Simulation summary

r2SCAN + SOC predicts that AgSnSbTe3 (P21/m) has a valence spin splitting of 0.00 meV, a valence spin splitting coefficient α of 0.00 eV Å, a conduction spin splitting of 0.00 meV and a conduction spin splitting coefficient α of 0.00 eV Å.

r2SCAN+rVV10 gives CuGaTeSe (Cc) an electron density of states mass of 0.084 m_e, an effective density of conduction states at 300 K of 6.1e+17 per cm³, a distance to the next conduction band of 1.11 eV, a hole mass of 0.47 m_e, a hole density of states mass of 0.58 m_e and an effective density of valence states at 300 K of 1.1e+19 per cm³.

r2SCAN predicts that In<sub>2</sub>Mg<sub>7</sub> (P-31m) has a formation energy of -0.05 eV per atom.

r2SCAN gives Nb<sub>3</sub>Si<sub>2</sub> (P4/mbm) a volume of 15.9 Å³ per atom.

r2SCAN predicts that ZrCu<sub>2</sub>Se<sub>2</sub>S (C2/m) has an electron mass (along b) of 0.35 m_e, an electron mass (at 24° from [101]) of 0.97 m_e and an electron mass (at 28° from [10−1]) of 2.4 m_e.

r2SCAN gives ZnAuTi<sub>2</sub> (Pmmm) a net magnetic moment of 0.00 μB per atom.

r2SCAN predicts that ordered Cs<sub>0.75</sub>Li<sub>0.25</sub>Sn (Cmcm) has an electrons per atom (filled shells, Cs 5p) of 6.0, a band centre from the valence band top (filled shells, Cs 5p) of -9.89 eV, an electrons per atom (filled shells, Sn 5s) of 1.6, a band centre from the valence band top (filled shells, Sn 5s) of -6.17 eV, an electrons per atom (filled shells, Sn 5p) of 3.0 and a band centre from the valence band top (filled shells, Sn 5p) of -1.43 eV.

r2SCAN predicts that GaInIrSr (R3m) has a mean Bader basin volume (Sr) of 20.7 Å³, a mean Bader basin volume (Ir) of 29.8 Å³, a mean Bader basin volume (In) of 28.1 Å³ and a mean Bader basin volume (Ga) of 18.4 Å³.

r2SCAN predicts that Ag<sub>5</sub>PdY<sub>6</sub> (Cmmm) has a width of hyperbolic range of 0.00 eV and a mean interband ε2 from 800 to 2500 nm of 26.

r2SCAN gives WZn<sub>2</sub>CuO<sub>6</sub> (P2<sub>1</sub>/c) an electron density of states mass of 9.6 m_e, an effective density of conduction states at 300 K of 7.5e+20 per cm³, a distance to the next conduction band of its spin of 0.00 eV, a hole mass of 9.2 m_e, a hole density of states mass of 13 m_e and an effective density of valence states at 300 K of 1.2e+21 per cm³.

r2SCAN gives Ir<sub>3</sub>Zr<sub>7</sub> (P6<sub>3</sub>mc) a states at the Fermi level of 0.85 per eV per atom.

r2SCAN predicts that MgRh2Ga5 (Immm) has a plasma frequency of 4.38 eV, a rms Fermi velocity of 5.99 ×10⁵ m/s, a resistivity times mean free path of 17.8 ×10⁻¹⁶ Ω m², a lowest plasma frequency of 4.01 eV, a highest plasma frequency of 4.98 eV and a resistivity times mean free path along best axis of 15.8 ×10⁻¹⁶ Ω m².

r2SCAN+U gives CuNa<sub>2</sub>F<sub>4</sub> (P2<sub>1</sub>/c) a net magnetic moment of 0.14 μB per atom.

r2SCAN gives PdRuNb<sub>2</sub> (P4/mmm) a states at the Fermi level of 0.82 per eV per atom.

r2SCAN predicts that Mg3RhIr2Ga3 (P-62m) (remark: metallic, and in good metals electrons carry most of the heat) has an electronic thermal conductivity by Wiedemann Franz at 300 K of 54 W/(m K), a bulk over shear modulus of 2.34, a longitudinal sound speed of 4.78 km/s, a transverse sound speed of 2.49 km/s, a mean sound speed of 2.79 km/s, a Debye temperature of 333 K and a minimum lattice thermal conductivity of 0.88 W/(m K).

r2SCAN predicts that RuCoLaSi<sub>2</sub> (I-4m2) has an interband ε2 (3 eV) of 10 and an interband ε2 (5 eV) of 7.7.

r2SCAN+U predicts that ZnFe2F6 (P42/mnm) has an energy above hull of 4 meV/atom and a density of 4.48 g/cm³.

r2SCAN+U predicts that V<sub>3</sub>RbCs<sub>2</sub>F<sub>12</sub> (P-1) has a mean Bader charge (Cs) of 0.95 e, a mean Bader charge (Rb) of 0.91 e, a mean Bader charge (V) of 2.12 e and a mean Bader charge (F) of -0.76 e.

r2SCAN gives Ni<sub>13</sub>Nd<sub>3</sub>B<sub>2</sub> (P6/mmm) a states at the Fermi level of 0.52 per eV per atom.

HSE06 gives Cs2KCmI6 (Fm-3m) a theoretical least direct gap of 4.31 eV and a theoretical band gap with spin-orbit coupling of 3.86 eV.

r2SCAN+rVV10 gives SrBaNBr (R3m) an energy above hull of 0.0 meV/atom, a cohesive energy of 4.14 eV/atom and a density of 5.09 g/cm³.

r2SCAN gives AlZn<sub>11</sub>Sr (C2/m) a width of hyperbolic range of 0.00 eV and a mean interband ε2 from 800 to 2500 nm of 66.

GW (G₀W₀@r2SCAN) gives FeB<sub>2</sub>O<sub>4</sub> (P-1) a theoretical least direct gap of 3.11 eV, a theoretical band gap with spin-orbit coupling of 3.10 eV, a quasiparticle weight at valence top of 0.65 and a quasiparticle weight at conduction bottom of 0.65.

r2SCAN predicts that Sc6Sn2CO (Fm-3m) has a nearest neighbours (Sc–C) of 2.22 Å, a nearest neighbours (Sc–O) of 2.26 Å and a nearest neighbours (Sc–Sn) of 3.17 Å.

r2SCAN gives ZnIrZrSc (F-43m) a volume of 17.8 Å³ per atom.

r2SCAN gives Al<sub>2</sub>ScCON (R-3m) an electrons per atom (filled shells, O 2p) of 5.0, a band centre from the valence band top (filled shells, O 2p) of -6.69 eV, an electrons per atom (filled shells, N 2p) of 4.6 and a band centre from the valence band top (filled shells, N 2p) of -5.17 eV.

r2SCAN gives RhHf<sub>6</sub>Sb<sub>2</sub> (P-62m) a states at Fermi level with spin-orbit coupling of 0.51 per eV per atom.

r2SCAN+rVV10 gives ReK<sub>2</sub>Br<sub>4</sub>F<sub>2</sub> (C2/m) a mean Bader basin volume (K) of 21.2 Å³, a mean Bader basin volume (Re) of 13.8 Å³, a mean Bader basin volume (Br) of 35.7 Å³ and a mean Bader basin volume (F) of 17.2 Å³.

r2SCAN gives Sn<sub>9</sub>Ru<sub>4</sub>Sc<sub>11</sub> (Cmmm) a magnetisation of 0.035 T and a spin polarisation at Fermi level of 2 %.

r2SCAN+rVV10 predicts that C<sub>17</sub>H<sub>13</sub>BF<sub>4</sub>N<sub>2</sub>O<sub>3</sub> (P-1) has a mean Bader basin volume (C) of 9.3 Å³, a mean Bader basin volume (H) of 5.8 Å³, a mean Bader basin volume (B) of 1.0 Å³, a mean Bader basin volume (O) of 16.3 Å³, a mean Bader basin volume (N) of 10.9 Å³ and a mean Bader basin volume (F) of 15.2 Å³.

r2SCAN predicts that Ga<sub>4</sub>Pd<sub>3</sub>ScLa<sub>2</sub> (P-4m2) has a volume of 20.6 Å³ per atom.

r2SCAN+rVV10 predicts that Ba2PaScAs4 (P2/m) has a nearest neighbours (Pa–As) of 2.83 Å, a nearest neighbours (Sc–As) of 2.83 Å and a nearest neighbours (Ba–As) of 3.29 Å.